a-InGaZnO4, Zn atom (bonded to 5 O; 4.00 Å from the defect) at interstitial H (charge -1; as a hydroxyl; nearest metals Zn at 2.6 Å, Zn at 2.7 Å, In at 2.7 Å, Ga at 3.1 Å and Ga at 3.3 Å) by DFT-r2SCAN (remark: such values missed their lab check; a learned potential made the glass; metals trap two of the electrons, and in HSE06 such forms are almost never as stable as charge +1; includes a lasting rearrangement of the glass) → ⁶⁷Zn quadrupolar coupling constant C_Q 21.9 MHz, quadrupolar asymmetry 0.49
amorphous Si3N4 with 4.3×10¹⁴ cm⁻² NH2 and 4.3×10¹⁴ cm⁻² NH, reaction [C2H2N3]* + Mo(CO)6 → [C2H2N3]Mo(CO)5* + CO at a full inhibitor layer of 1,2,4-triazole (bound by triazole + NH2* → C2H2N3* + NH3; 3.4 per nm²), less one molecule per cell,, 1.16 nm² cell by rev-vdW-DF2//r²SCAN+rVV10 (remark: not checked against measurements; its edge-sharing tetrahedra may be unusually reactive; one patch of a glass that a learned potential made; the slab has a lower form) → E_TS relative to the separated reactants 0.74 eV, reaction barrier from the adsorbed state 1.35 eV, reaction energy with the products still adsorbed, referenced to the separated reactants -0.12 eV, reaction energy between isolated reactants and isolated products 0.14 eV
otherwise Cl-saturated Si(001)(2×1), reaction H2S(g) → SH* + H* (dissociative adsorption) at the two atoms of one dimer (bare Si and bare Si), 2.36 nm² cell by transition-state theory on HSE06-D3(BJ)//r²SCAN+rVV10 with a CCSD(T) cluster correction (remark: r2SCAN+rVV10 missed its lab check on barriers) → log₁₀ of the first-order rate constant for reaction from the adsorbed state, in s⁻¹, at 400 °C 10.3, log₁₀ of the first-order rate constant for reaction from the adsorbed state, in s⁻¹, at 600 °C 10.9, log₁₀ of the first-order rate constant for reaction from the adsorbed state, in s⁻¹, at 800 °C 11.2, log₁₀ of the first-order rate constant for reaction from the adsorbed state, in s⁻¹, at 1000 °C 11.5
Si28B24N54C8H10 model of amorphous SiBCN with 8 at.% hydrogen, one H2 molecule, at one cell's bottleneck, in a ring of 4 Si, 3 B and 7 N atoms, centred 1.89 Å from the nearest atom of the undisturbed glass, closest contact H to N 1.93 Å by rev-vdW-DF2 on r²SCAN+rVV10 geometries (remark: not checked against measurements; the glass is a bond-switching model; for the intact gas, which may also react with the glass) → overall permeation barrier along the optimal minimum-energy path (MEP) through the glass, referenced to the isolated gas species 1.22 eV, migration barrier from the lowest-energy site to the highest saddle point on the most favorable path through the glass 1.40 eV
decomposition of surface-bound MoOF2 to surface-bound MoOF and fluorine adatom on Mo(111) by r²SCAN+rVV10//rev-vdW-DF2 (remark: this method puts whole depositions too far uphill) → reaction energy with each species adsorbed separately 0.22 eV
Cu2O(100) with 5.6 bridging OH/nm² (model of native copper oxide), reaction O-[C4H12NSi]* + HfCl4 → O-HfCl3* + [C4H12NSi]Cl at a full inhibitor layer of bis(dimethylamino)dimethylsilane (bound by SiMe2(NMe2)2 + H* → SiC4H12N* + C2H7N; 1.4 per nm²), 1.43 nm² cell, gas at 10 Pa by transition-state theory on rev-vdW-DF2//r²SCAN+rVV10 (remark: not checked against measurements; with estimated vibrations) → log10 k_fwd (k_fwd in s⁻¹, adsorbed reactant) at 250 °C -5.7
amorphous SiO2 bearing 4.1 OH groups per square nanometer, C atom (in C4H12NSi; bonded to 3 H and N; one of 2 alike) of the adsorbed product of the step O-H* + SiMe2(NMe2)2 → O-SiMe2(NMe2)* + HNMe2, coverage 0.69 per nm² by PBEsol ΔSCF on r²SCAN+rVV10 geometries (remark: its lab check passed, but had no case like this; one small patch, and a learned potential made the glass; the surface is metastable, as it has a lower form; the product may have lower forms) → C 1s core-electron binding energy (CEBE) from the adsorbate-free substrate's vacuum level on a scale anchored to one measured line 291.17 eV
H⁻ formation from gaseous ZnH(OH) by electron-induced ion-pair dissociation, leaving Zn(OH)⁺ by ωB97M-V//ωB97X-D3(BJ) (remark: not checked against measurements) → thermodynamic energy threshold E_thr at 0 K 11.38 eV
unsupported 6-cation-layer HfO2 (001) slab cleaved from the tetragonal P42/nmc phase, indexed on a 3.6 × 3.6 × 5.2 Å cell, with 4 H2O taken up on each face per 25 Å² cell by LDA on r²SCAN+rVV10 geometries (remark: not checked against measurements; the film left that phase as it relaxed, and what it became depends on the search; some molecules are loosely bound and turn easily; sensitive to the arrangement of H) → magnitude of the vacuum potential step across the slab 1.29 eV
amorphous In-Zn oxide (In:Zn = 1:3), O atom (bonded to 4 Zn; 3.00 Å from the defect) at interstitial H (charge -1; as H on metal; nearest metals Zn at 1.7 Å, Zn at 1.7 Å, Zn at 2.6 Å, In at 3.0 Å and Zn at 3.1 Å) by DFT-r2SCAN (remark: not checked against measurements; a learned potential made the glass; usually not the lowest form at this charge; includes a lasting rearrangement of the glass; without the cell's charged background, about 0.2 eV higher per unit of positive charge; with the core hole its sign may differ) → O 1s binding energy shift in the initial-state approximation, relative to the O mean in the pristine film -0.16 eV, initial-state O 1s core-level binding energy shift relative to the same atom in the defect-free structure 0.26 eV
gas-phase dissociative electron attachment e⁻ + BEtCl2 → BEtCl + Cl⁻ by CCSD(T)//ωB97X-D3(BJ) (remark: not checked against measurements) → thermodynamic energy threshold E_thr at 0 K 1.67 eV
isolated neutral Br–Ba diatomic system, lowest electronic state found, spin-unrestricted by scalar-relativistic LDA (remark: unlike r2SCAN's) → excess of α over β electrons at an interatomic distance of 1.4 Å 1